Calculated properties

Calculations on Al2Ge (P21/m) with r²SCAN yield a volume of 19.1 Å³/atom.